DFT results

1. CaP4 (space group P21/c): PET-OMAD-S+D3(BJ) (machine-learned potential) isotropic shear modulus μ (Hill approximation) 21.75 GPa, modulus of elasticity (Hill average) 57.44 GPa, Poisson's ratio (Hill) 0.320, longitudinal sound velocity vl (polycrystalline) 5.701 km s⁻¹, vt (polycrystal) 2.931 km s⁻¹, θD^el 351.4 K
2. Ta4Ru5Al (space group P4/mmm): PET-OMat-S (machine-learned potential) isotropic shear modulus μ (Hill approximation) 73.73 GPa, modulus of elasticity (Hill average) 200.1 GPa, single-crystal elastic constant C11 337.7 GPa, single-crystal elastic constant C12 181.9 GPa, single-crystal elastic constant C13 195.1 GPa, single-crystal elastic constant C33 286.5 GPa
3. C5H8Cl8Nb2O5 (space group P21/c): PET-OMat-S+D3(BJ) (machine-learned potential) isotropic shear modulus μ (Hill approximation) 5.15 GPa, modulus of elasticity (Hill average) 12.87 GPa, Poisson's ratio (Hill) 0.249
4. LiIrSe2 (space group P-3m1), P = 4 GPa: PET-OMat-S (machine-learned potential) isotropic shear modulus μ (Hill approximation) 45.19 GPa, modulus of elasticity (Hill average) 115.5 GPa, single-crystal elastic constant C11 195.4 GPa, single-crystal elastic constant C12 77.46 GPa, single-crystal elastic constant C13 55.32 GPa, single-crystal elastic constant C33 88.17 GPa
5. BaSnV2O8 (space group P-3m1), in the BaTiV2O8 lattice: r2SCAN isotropic shear modulus μ (Hill approximation) 30.03 GPa, modulus of elasticity (Hill average) 81.69 GPa, single-crystal elastic constant C11 156.9 GPa, single-crystal elastic constant C12 95.04 GPa, single-crystal elastic constant C13 61.68 GPa
6. CoNi2Al8 (space group P-1): MACE-MPA-0 (machine-learned potential) isotropic shear modulus μ (Hill approximation) 50.47 GPa, modulus of elasticity (Hill average) 129.5 GPa, Poisson's ratio (Hill) 0.283, longitudinal sound velocity vl (polycrystalline) 6.511 km s⁻¹, vt (polycrystal) 3.582 km s⁻¹, θD^el 481.4 K
7. Pt7Co (space group I4/mmm): MACE-MPA-0 (machine-learned potential) (remark: not the ground state) isotropic shear modulus μ (Hill approximation) 73.39 GPa, modulus of elasticity (Hill average) 200.7 GPa, Poisson's ratio (Hill) 0.367, longitudinal sound velocity vl (polycrystalline) 4.243 km s⁻¹, vt (polycrystal) 1.945 km s⁻¹, θD^el 263.2 K
8. Y4Ir7Pb6 (space group Im-3m), on the lattice of Y4Ir7Ge6: PET-OMAD-S (machine-learned potential) isotropic shear modulus μ (Hill approximation) 123.1 GPa, modulus of elasticity (Hill average) 327.2 GPa, single-crystal elastic constant C11 477.0 GPa, single-crystal elastic constant C12 240.9 GPa, single-crystal elastic constant C44 126.6 GPa, Poisson's ratio (Hill) 0.329
9. Ni3AuO (space group Pm-3m): PET-MAD-S 1.6 (machine-learned potential) isotropic shear modulus μ (Hill approximation) 61.68 GPa, modulus of elasticity (Hill average) 168.4 GPa, single-crystal elastic constant C11 300.7 GPa, single-crystal elastic constant C12 162.4 GPa, single-crystal elastic constant C44 57.15 GPa, Poisson's ratio (Hill) 0.365
10. TiFe2Si (space group Fm-3m): PET-OMat-S (machine-learned potential) isotropic shear modulus μ (Hill approximation) 146.6 GPa, modulus of elasticity (Hill average) 362.9 GPa, single-crystal elastic constant C11 441.2 GPa, single-crystal elastic constant C12 125.1 GPa, single-crystal elastic constant C44 139.4 GPa, Poisson's ratio (Hill) 0.238
11. BaSrSe2O8 (space group P-3m1): LDA isotropic shear modulus μ (Hill approximation) 16.59 GPa, modulus of elasticity (Hill average) 45.70 GPa, single-crystal elastic constant C11 87.17 GPa, single-crystal elastic constant C12 52.66 GPa, single-crystal elastic constant C13 45.46 GPa
12. CuInSn2O6 (space group R3): MACE-MPA-0 (machine-learned potential) isotropic shear modulus μ (Hill approximation) 45.86 GPa, modulus of elasticity (Hill average) 121.2 GPa, single-crystal elastic constant C11 236.7 GPa, single-crystal elastic constant C12 122.6 GPa, single-crystal elastic constant C13 65.69 GPa, single-crystal elastic constant C33 122.0 GPa
13. ZnSc2GeO6 (space group P-3m1): rev-vdW-DF2 isotropic shear modulus μ (Hill approximation) 22.93 GPa, modulus of elasticity (Hill average) 63.88 GPa, single-crystal elastic constant C11 171.3 GPa, single-crystal elastic constant C12 137.7 GPa, single-crystal elastic constant C13 70.06 GPa, single-crystal elastic constant C33 94.61 GPa
14. Cu4Sn (space group R-3m): PET-OMat-S (machine-learned potential) isotropic shear modulus μ (Hill approximation) 8.62 GPa, modulus of elasticity (Hill average) 25.10 GPa, single-crystal elastic constant C11 103.1 GPa, single-crystal elastic constant C12 99.92 GPa, single-crystal elastic constant C13 71.73 GPa, single-crystal elastic constant C33 150.1 GPa
15. Sr3Tl (space group P4/mmm), in the Sr3Al lattice: r2SCAN isotropic shear modulus μ (Hill approximation) 12.19 GPa, modulus of elasticity (Hill average) 30.54 GPa, single-crystal elastic constant C11 40.90 GPa, single-crystal elastic constant C12 7.51 GPa, single-crystal elastic constant C13 15.33 GPa, single-crystal elastic constant C33 28.03 GPa
16. Sc4GeSe3 (space group Cmmm): PET-OMat-S (machine-learned potential) isotropic shear modulus μ (Hill approximation) 45.16 GPa, modulus of elasticity (Hill average) 113.4 GPa, Poisson's ratio (Hill) 0.255, longitudinal sound velocity vl (polycrystalline) 5.304 km s⁻¹, vt (polycrystal) 3.041 km s⁻¹, θD^el 365.7 K
17. NbIrSi (space group F-43m): r2SCAN isotropic shear modulus μ (Hill approximation) 92.10 GPa, modulus of elasticity (Hill average) 242.1 GPa, single-crystal elastic constant C11 311.2 GPa, single-crystal elastic constant C12 170.4 GPa, single-crystal elastic constant C44 110.3 GPa
18. HfZr3Sb2As2 (space group P3m1): HSE06 isotropic shear modulus μ (Hill approximation) 65.01 GPa, modulus of elasticity (Hill average) 164.9 GPa, single-crystal elastic constant C11 169.6 GPa, single-crystal elastic constant C12 81.39 GPa, single-crystal elastic constant C13 93.97 GPa, single-crystal elastic constant C33 192.7 GPa
19. Fe2Co3Pt (space group P-3m1): EAM (force field) isotropic shear modulus μ (Hill approximation) 80.15 GPa, modulus of elasticity (Hill average) 215.6 GPa, single-crystal elastic constant C11 383.5 GPa, single-crystal elastic constant C12 175.8 GPa, single-crystal elastic constant C13 142.6 GPa, single-crystal elastic constant C33 395.4 GPa
20. Al5MoRh4 (space group P4/mmm): PET-OMat-S (machine-learned potential) isotropic shear modulus μ (Hill approximation) 83.41 GPa, modulus of elasticity (Hill average) 217.2 GPa, single-crystal elastic constant C11 267.8 GPa, single-crystal elastic constant C12 152.1 GPa, single-crystal elastic constant C13 136.8 GPa, single-crystal elastic constant C33 262.1 GPa
21. FeCo4Sn5 (space group P4/mmm): SevenNet-l3i5 (machine-learned potential) isotropic shear modulus μ (Hill approximation) 29.54 GPa, modulus of elasticity (Hill average) 80.95 GPa, single-crystal elastic constant C11 139.6 GPa, single-crystal elastic constant C12 98.22 GPa, single-crystal elastic constant C13 87.94 GPa, single-crystal elastic constant C33 117.6 GPa
22. ZrNiSi3 (space group Cmmm): MACE-MPA-0 (machine-learned potential) isotropic shear modulus μ (Hill approximation) 84.23 GPa, modulus of elasticity (Hill average) 210.7 GPa, Poisson's ratio (Hill) 0.250, longitudinal sound velocity vl (polycrystalline) 7.056 km s⁻¹, vt (polycrystal) 4.072 km s⁻¹, θD^el 542.0 K
23. Ag5Cu3 (space group I4mm): PBEsol (remark: doubtful) isotropic shear modulus μ (Hill approximation) 37.29 GPa, modulus of elasticity (Hill average) 102.3 GPa, Poisson's ratio (Hill) 0.371, longitudinal sound velocity vl (polycrystalline) 4.207 km s⁻¹, vt (polycrystal) 1.903 km s⁻¹, θD^el 260.7 K
24. Y2CoPt3Si4 (space group P-4m2): SevenNet-l3i5 (machine-learned potential) isotropic shear modulus μ (Hill approximation) 38.01 GPa, modulus of elasticity (Hill average) 105.2 GPa, single-crystal elastic constant C11 188.8 GPa, single-crystal elastic constant C12 113.0 GPa, single-crystal elastic constant C13 140.5 GPa, single-crystal elastic constant C33 207.9 GPa